Simulation summary

At the r2SCAN level, V [Im-3m] shows an elastic Debye temperature θD of 304.1 K. Measurements on it find a Debye temperature of 380 K (bcc, calorimetric).